{"formula": "an isolated pair of neutral Cr and La atoms", "case": "lowest electronic state found, relative to the separate atoms", "xc": "scalar-relativistic LDA", "remark": "not checked against measurements", "potential energy of interaction with the atoms 0.7 Å apart [eV]": 626.9, "potential energy of interaction with the atoms 0.8 Å apart [eV]": 382.1, "potential energy of interaction with the atoms 0.9 Å apart [eV]": 229.9, "potential energy of interaction with the atoms 1 Å apart [eV]": 137.9, "potential energy of interaction with the atoms 1.1 Å apart [eV]": 84.07, "potential energy of interaction with the atoms 1.2 Å apart [eV]": 51.48}
{"formula": "SiFN(CH3)2* dissociation to N(CH3)2* + SiF* over the Ru/Si-terminated CsCl-type RuSi(110) slab", "xc": "harmonic transition-state theory on r2SCAN+rVV10//rev-vdW-DF2", "remark": "the same calculation in rev-vdW-DF2 missed its lab check on barriers", "log₁₀ of the forward rate constant kf (s⁻¹) at 200 °C": 1.9, "log₁₀ of the forward rate constant kf (s⁻¹) at 300 °C": 3.9, "log₁₀ of the forward rate constant kf (s⁻¹) at 400 °C": 5.3, "log10 of the backward rate constant in site⁻¹ s⁻¹ at 300 °C and unit coverages": 11.1}
{"formula": "reaction HF + Si(NH2)3(SiH3) → SiF(NH2)3 + SiH4 in aqueous solution", "case": "un-ionized molecules at 1 M in pure water, without explicit solvation", "xc": "DLPNO-CCSD(T)/CBS//B3LYP-D4 plus ωB97M-V/SMD solvation", "remark": "checked against only a few measurements; the continuum hydrates HF too weakly", "Gibbs free energy change for the reaction at 25 °C [kJ/mol]": -167.4}
{"formula": "Ta in place of Nb at the 180° domain wall on (11-20) in R3c LiNbO3", "case": "the Y wall, charge 0, defect at (0, 0, 0) of the non-polar parent's rhombohedral cell, one defect per 82 Å² of wall", "xc": "HSE06 on r2SCAN+rVV10 geometries", "remark": "not checked against measurements", "activation energy of the single wall step that crosses the defect, taken in the easier direction [eV]": 0.174, "barrier to the wall stepping through the defect in the less favorable direction [eV]": 0.175, "overall DW propagation barrier across the defect site (easier direction) [eV]": 0.265, "overall activation energy for the domain wall to cross the defect, harder direction [eV]": 0.265, "total barrier to moving the same area of domain wall with no defect present [eV]": 0.219}